Simulation summary

amorphous Hf0.5Zr0.5O2 on amorphous SiO2, interstitial H (charge -1; 3.0 Å into the amorphous Hf0.5Zr0.5O2 from the interface; nearest its centre are H at 0.0 Å, Zr at 2.0 Å and Zr at 2.1 Å) in a stack by PBEsol on HSE06 geometries (remark: atoms' shifts narrowly missed their lab check; one small model of the interface) => initial-state contribution to the defect-induced Zr 3d binding-energy shift of an atom 2.0 Å from the defect's center -0.43 eV, initial-state contribution to the defect-induced Zr 3d binding-energy shift of an atom 2.1 Å from the defect's center -0.17 eV, defect-induced ΔE_B(O 1s) (initial state, averaged over 2 atoms 2.3 Å from the defect center, lower of 2 distinct values there) -0.35 eV, defect-induced O 1s BE shift without final-state effects (one atom 2.3 Å from the defect center, higher signed value of the 2 site types there) -0.27 eV, initial-state contribution to the defect-induced O 1s binding-energy shift of an atom 2.4 Å from the defect's center -0.15 eV, initial-state contribution to the defect-induced Zr 3d binding-energy shift of an atom 2.4 Å from the defect's center -0.01 eV